We ran DFT (PBE) on C14 Laves phase TiFe₂ (space group #194) and found that its magnetic moment per atom is 0.9 Bohr magnetons per atom.

We ran WC on orthorhombic MnSnBi (space group #69) (under biaxial strain of -2.25% in the (010) plane) and found that its magnetic moment per atom is 1.0 Bohr magnetons per atom.

When monoclinic PbFe₄O₇ (space group #15) is calculated with r2SCAN meta-GGA, the magnetic moment per atom is 0.0 Bohr magnetons per atom.

We ran r2SCAN meta-GGA on LaFe7O12 (space group Im-3) and found that its magnetic moment per atom is 0.2 Bohr magnetons per atom.

We ran DFT (PBEsol) on hcp Ni (space group P63/mmc) (-0.8% biaxial strain in the (11-20) plane) and found that its magnetic moment per atom is 0.6 Bohr magnetons per atom. Measurements on unstrained Ni (fcc, Fm-3m) find a saturation moment per atom of 0.606 μB (0 K).

When TiAl3-type VPd₃ (under biaxial strain of +2.4% in the (001) plane) is calculated with DFT (PBEsol), the magnetic moment per atom is 0.1 Bohr magnetons per atom.

When cubic TaCo (space group #221) is calculated with r2SCAN meta-GGA, the magnetic moment per atom is 0.0 Bohr magnetons per atom.

We ran MS2 on Co2NCl (space group P3m1) and found that its magnetic moment per atom is 0.8 Bohr magnetons per atom.

When a nanosheet of VSn₂S₆ (biaxially strained in plane by +1%) is calculated with DFT (PBEsol) (remark: doubtful), the magnetic moment per atom is 0.1 Bohr magnetons per atom.

When orthorhombic Co₅AuSn₂ (space group #38) is calculated with revTPSS, the magnetic moment per atom is 0.7 Bohr magnetons per atom.

When trigonal Ta₃NbCo₈ (space group #156) is calculated with DFT-LDA, the magnetic moment per atom is 0.0 Bohr magnetons per atom.

We ran r²SCAN+rVV10 on tetragonal Ti₃Zn₅ (space group #123) (remark: doubtful) and found that its magnetic moment per atom is 0.3 Bohr magnetons per atom.

We ran DFT (PBE) on a nanosheet of CrPSe₄ (biaxially strained in plane by +6%) and found that its magnetic moment per atom is 0.5 Bohr magnetons per atom.

We ran DFT (PBEsol) on Cr2PAs (space group P-6m2) (at 1.5 GPa) and found that its magnetic moment per atom is 1.0 Bohr magnetons per atom.

When K3CoTi7O17 (space group Cm) is calculated with PBE+U, the magnetic moment per atom is 0.0 Bohr magnetons per atom.

We ran DFT (PBE) on cubic CoAl (space group #198) and found that its magnetic moment per atom is 0.0 Bohr magnetons per atom.